Simulation summary

| formula | space group | case | theory | remark | result |
|---|---|---|---|---|---|
| bare (10-10) face of AlN | - | surface N atom (bonded to 3 Al, and to C of the adsorbate; 0.1 Å above the adsorbate-free surface's top heavy atom) beside reacted Sn(NMe2)4 (split into C4H12N2Sn (on Al and N), C2H6N (on Al and N) and C2H6N (on Al)), θ = 0.59 nm⁻² | r2SCAN on r2SCAN+rVV10 geometries | other products may be lower | N Bader charge (ground state) -1.93 e; Bader charge on core-ionised N, counting the hole's positive charge -1.54 e |
| clean (0001) surface of β-Si3N4 | - | surface N atom (bonded to 2 Si, and to Si of the adsorbate; 0.3 Å below the adsorbate-free surface's top heavy atom) beside reacted SiH3(NMe2) (split into C2H8NSi (on N and Si) and H (on Si)), θ = 0.67 nm⁻² | r2SCAN on r2SCAN+rVV10 geometries | the surface is metastable, as it has a lower form; other products may be lower | N Bader charge (ground state) -2.31 e; Bader charge on core-ionised N, counting the hole's positive charge -1.73 e |
| Si2N2O | Cmc21 | carbon dopant on a nitrogen site adjacent to a nitrogen antisite on the oxygen site, charge state +2 | r2SCAN meta-GGA | - | atoms-in-molecules (AIM) charge of one nitrogen atom 3.7 Å from the defect's center -2.30 e; atoms-in-molecules (AIM) charge of one silicon atom 3.8 Å from the defect's center 3.14 e; atoms-in-molecules (AIM) charge of one nitrogen atom 3.9 Å from the defect's center -2.29 e; atoms-in-molecules (AIM) charge of one oxygen atom 4.1 Å from the defect's center -1.62 e |